| crystal | space group | theory | result | experiment |
|---|---|---|---|---|
| Ge$_{2}$SiO$_{6}$ | P4$_{2}$/mnm, #136 | r2SCAN | density 5.66 g/cm³; energy above competing phases 62 meV/atom; cohesive energy 5.43 eV/atom | - |
| silver metagermanate (Ag$_{2}$GeO$_{3}$) | I4/m, #87 | r2SCAN | density 5.32 g/cm³; energy above competing phases 70 meV/atom; cohesive energy 3.95 eV/atom | - |
| Ni$_{4}$CuZnSi$_{7}$ | Imma, #74 | r2SCAN | density 5.64 g/cm³; energy above competing phases 127 meV/atom; cohesive energy 4.57 eV/atom; states at Fermi level 0.26 per eV per atom | - |
| AgCuGa$_{2}$Te$_{2}$Se$_{2}$ | C2, #5 | r2SCAN+rVV10 | density 5.86 g/cm³; energy above competing phases 34 meV/atom; cohesive energy 3.37 eV/atom | - |
| elemental mercury (Hg) | P4/mmm, #123 | r2SCAN | density 12.37 g/cm³; energy above competing phases 11 meV/atom; cohesive energy 0.46 eV/atom; states at Fermi level 0.28 per eV per atom | Hg (solid, R-3m): density = 14.193 g/cm³ (solid at melting point), cohesive energy = 68 kJ/mol |
| Al$_{5}$O$_{3}$N$_{3}$ | P31m, #157 | r2SCAN | density 2.97 g/cm³; cohesive energy 6.06 eV/atom | - |
| LaCu$_{16}$Zn$_{7}$AlGe$_{7}$S$_{32}$ | Cm, #8 | B3LYP | density 4.06 g/cm³; energy above competing phases 35 meV/atom | - |
| Ca2Hg2N | R-3m | r2SCAN+rVV10 | density 7.51 g/cm³; energy above competing phases -33 meV/atom; cohesive energy 2.88 eV/atom; states at Fermi level 0.30 per eV per atom | - |
| SrSn$_{2}$As$_{2}$ | R$\bar{3}$m, #166 | r2SCAN | density 5.62 g/cm³; energy above competing phases -20 meV/atom; cohesive energy 3.44 eV/atom; states at Fermi level 0.01 per eV per atom | - |
| Ag$_{7}$Bi$_{8}$As$_{9}$ | Pm, #6 | r2SCAN+rVV10 | density 8.82 g/cm³; energy above competing phases 31 meV/atom; cohesive energy 2.92 eV/atom; states at Fermi level 0.12 per eV per atom | - |
| Nb$_{5}$Ge$_{2}$B | I4/mcm, #140 | r2SCAN | density 8.29 g/cm³; energy above competing phases 71 meV/atom; cohesive energy 6.31 eV/atom; states at Fermi level 0.46 per eV per atom | - |
| HoOs$_{2}$B$_{2}$ | Fddd, #70 | r2SCAN | density 13.04 g/cm³; energy above competing phases -19 meV/atom; states at Fermi level 0.29 per eV per atom | - |
| IrSi$_{2}$ | Pbca, #61 | r2SCAN | density 9.17 g/cm³; energy above competing phases 69 meV/atom; cohesive energy 6.01 eV/atom; states at Fermi level 0.10 per eV per atom | - |
| RbTiVS$_{4}$ | Cm, #8 | r2SCAN | density 3.12 g/cm³; energy above competing phases 17 meV/atom; cohesive energy 4.59 eV/atom | - |
| ThZr$_{2}$ | P6/mmm, #191 | r2SCAN+rVV10 | density 8.63 g/cm³; energy above competing phases 128 meV/atom; cohesive energy 5.98 eV/atom; states at Fermi level 0.83 per eV per atom | - |
| carborundum (SiC) | Pbam, #55 | r2SCAN | density 3.16 g/cm³; cohesive energy 6.38 eV/atom | SiC (phase not stated): density = 3.22 g/cm³ (whisker), cohesive energy = 1230 kJ/mol |